First-principles data

HSE06@PBE gives HfZrO₄ in P4̄m2, no. 115 a calculated widest gap near the Fermi level of 6.273 eV and a calculated gap between filled and empty levels of 6.273 eV.
HSE03 predicts that P at the O position (PO) (site 3 of 3) in TiSi₂O₆ in C2, no. 5 (16.7% P) (remark: doubtful) has a calculated widest gap near the Fermi level of 1.729 eV.
HSE06@PBE gives Ge₂SiC₃ in Cm, no. 8 a calculated widest gap near the Fermi level of 0.876 eV and a calculated gap between filled and empty levels of 0.876 eV.
PBE+D3(BJ) predicts that Sn₄S₇Se in Pm, no. 6 has a calculated widest gap near the Fermi level of 0.838 eV and a calculated gap between filled and empty levels of 0.838 eV.